First-principles data

| Formula | System | Functional | Remark | ΔH$_{rxn}$(298 K) [eV] |
|---|---|---|---|---|
| reaction 11 Al(C2H5)3(g) + [RuCl4]2(g) → Ru2Al3(s) + 8 Al(C2H5)2Cl(g) + 17/2 C2H4(g) + 17/2 C2H6(g) | - | ωB97M-V with measured sublimation enthalpies and rev-vdW-DF2's formation energy of the solid | this method missed its lab check | -16.72 |
| reaction Co(iPr-dad)2(g) + 2 SiHCl3(g) → CoSi(s) + SiCl4(g) + 4 CH3CHCH2(g) + 4 HCN(g) + 2 H2(g) + 2 HCl(g) | iPr-dad: 1,4-diisopropyl-1,4-diazabutadiene | ωB97M-V with measured sublimation enthalpies and rev-vdW-DF2's formation energy of the solid | this method missed its lab check | 6.86 |